When the reaction Si-C + H2S → Si-SH + H-C of one molecule with one Si-C bond in CH2-bridged OSG (SiCOH) with CH2 at 25% of the bridging sites (modeled as Si32C16O48H32) (pre-reaction complex at one 1.87 Å Si–C bond chosen for a low-energy transition state, attacked Si bonded to 2 O and 2 C, leaving C bonded to 2 H and 2 Si at 109°, 110° and 111° to that bond) is calculated with r2SCAN+rVV10 (remark: the glass is a bond-switching model), the Si(attacked)–C(leaving) distance is 1.87 Å, the separation between the Si under attack and the incoming molecule's S is 3.87 Å, the interatomic distance between the reacting molecule's S and the migrating H is 1.35 Å and the distance of the transferred hydrogen atom from the leaving carbon atom is 5.28 Å.
We ran r2SCAN+rVV10 on the reaction Si-C + H2S → Si-SH + H-C of one molecule with one Si-C bond in amorphous SiC:H with a hydrogen content of 42 at.% (simulation cell Si40C44H60) (at one 1.9 Å bond picked for a low transition state, with the attacked Si bonded to 4 C, and the leaving C to 4 Si at angles of 86°, 121° and 122° to the bond, in the product) (remark: the glass is a bond-switching model) and found that its Si(attacked)–C(leaving) distance is 2.60 Å, its separation between the Si under attack and the incoming molecule's S is 2.32 Å, its interatomic distance between the reacting molecule's S and the migrating H is 2.10 Å and its distance of the transferred hydrogen atom from the leaving carbon atom is 1.09 Å.
When the reaction Si-C + CH3OH → Si-OCH3 + H-C of one molecule with one Si-C bond in amorphous silicon oxycarbide with 9% C and no H (modelled as Si42C10O64) (at one 2.05 Å bond picked for a low transition state, with the attacked Si bonded to 2 O and 2 C, and the leaving C to 4 Si at angles of 100°, 101° and 113° to the bond, with the molecule beside it, before it reacts) is calculated with r2SCAN+rVV10 (remark: the glass is a bond-switching model), the Si(attacked)–C(leaving) distance is 2.05 Å, the separation between the Si under attack and the incoming molecule's O is 5.59 Å, the interatomic distance between the reacting molecule's O and the migrating H is 0.97 Å and the distance of the transferred hydrogen atom from the leaving carbon atom is 6.97 Å.
When the reaction Si-C + H2S → Si-SH + H-C of one molecule with one Si-C bond in amorphous SiOCN with 11 at.% H (Si40O40N18C10H14 model) (at one 1.88 Å bond picked as typical, with the attacked Si bonded to 2 O, 1 N and 1 C, and the leaving C to 4 Si at angles of 105°, 111° and 122° to the bond, with the molecule beside it, before it reacts) is calculated with r2SCAN+rVV10 (remark: the glass is a bond-switching model), the Si(attacked)–C(leaving) distance is 1.88 Å, the separation between the Si under attack and the incoming molecule's S is 5.98 Å, the interatomic distance between the reacting molecule's S and the migrating H is 1.34 Å and the distance of the transferred hydrogen atom from the leaving carbon atom is 4.77 Å.